At the r2SCAN+rVV10 level, a free-standing (110) film of 7 cation layers cut from rock salt (Fm-3m) AlN (bare) (remark: the same calculation in HSE06 missed its lab check; the k-mesh can miss a band edge) shows an ionisation energy (from the bulk band edge, mean of both faces) of 5.63 eV.